- PbGe in P63mc, No. 186: r²SCAN average DOS within approximately ±0.2 eV of the Fermi level 0.099 states/eV per atom, Hill shear modulus 23.59 GPa, Young's modulus (Voigt–Reuss–Hill average) 59.73 GPa, elastic stiffness constant C11 76.09 GPa, elastic stiffness constant C12 27.55 GPa, elastic stiffness constant C13 22.25 GPa
- FePd2PtNi4 in P4mm, +0.75% uniaxial strain along [001]: GGA-PBE average DOS within approximately ±0.2 eV of the Fermi level 1.250 states/eV per atom, electron spin polarization in an energy window around EF -59.81 %, max. atomic spin moment ms 3.029 Bohr magnetons, E_strain 0.264 meV atom⁻¹, uniaxial stress (tension positive) 0.896 GPa
- rock-salt InSe in Fm-3m: rVV10 average DOS within approximately ±0.2 eV of the Fermi level 0.532 states/eV per atom, avg. Fermi velocity vF 7.937 10⁵ m/s
- NbRuBa2O6 in P4/mmm, No. 123: r²SCAN+rVV10 average DOS within approximately ±0.2 eV of the Fermi level 0.189 states/eV per atom, electron spin polarization in an energy window around EF -71.73 %, max. atomic spin moment ms 0.900 Bohr magnetons
- InBNSb in R3m, on the lattice of InBNAs: GGA-PBEsol average DOS within approximately ±0.2 eV of the Fermi level 0.113 states/eV per atom
- SnCoFeMn in F-43m, No. 216, constrained to the MnFeCoGa lattice: r²SCAN average DOS within approximately ±0.2 eV of the Fermi level 0.617 states/eV per atom, avg. Fermi velocity vF 2.031 10⁵ m/s, electron spin polarization in an energy window around EF 68.42 %, max. atomic spin moment ms 2.907 Bohr magnetons
- TaWSi4 in Cmmm, No. 65: GGA-PBEsol average DOS within approximately ±0.2 eV of the Fermi level 0.235 states/eV per atom
- MnP-type PtSi, pressurized to 12 GPa: r²SCAN average DOS within approximately ±0.2 eV of the Fermi level 0.214 states/eV per atom